non-crystalline InGaZnO4 formed by cooling at 3 kelvin per picosecond, Zn atom (bonded to 4 O; 3.52 Å from the defect) at an O vacancy holding two H (charge 0; as two H on metals; the missing O was bonded to 2 In and 1 Zn; nearest metals In at 2.0 Å, In at 2.1 Å, Zn at 2.2 Å, Ga at 2.9 Å and Zn at 3.3 Å) | r2SCAN meta-GGA (remark: not checked against measurements; a learned potential made the glass; with the core hole its sign may differ) | Zn 1s BE shift (initial state only) vs. mean Zn BE of the defect-free film: -0.05 eV | Zn 1s binding energy shift without final-state effects, relative to the same atom in the absence of the defect: -0.11 eV
non-crystalline SiO2 carrying 4.1 Si-CH3 terminations per nm² of surface, N atom (in a molecule with no bond to the surface; bonded to 2 C and Si; one of 2 alike) of intact adsorbed SiH2(NEt2)2, coverage 0.69 per nm² | r2SCAN on r2SCAN+rVV10 geometries (remark: one small patch, and a learned potential made the glass) | ground-state Bader charge of N: -1.58 e | final-state partial charge on N from Bader analysis, including the charge of the core hole: -1.34 e | Bader electron gain ΔN of the adsorbate in response to core ionization (overestimates the transferred charge): 0.05 | range (max − min) of N 1s shifts over like atoms in the initial-state approximation: 0.08 eV
reaction Al(C2H5)2(Cp)* → Al(C2H5)2* + (Cp)* on Al/Rh-terminated RhAl(110) | optB88-vdW//rev-vdW-DF2 (remark: the same calculation in rev-vdW-DF2 missed its lab check) | activation energy from the adsorbed reactant: 0.58 eV | transition-state energy relative to the gas-phase reactant: -1.76 eV
WOCl4 on a Si(100)-(2×1) slab whose dimer atoms each carry one H, coverage 0.85 per nm², intact | RPBE-D3//r2SCAN+rVV10 (remark: not checked against measurements; the gap nearly closes, so it's sensitive to the cell and method) | E_slab+ads − E_slab − E_ads,free: -0.68 eV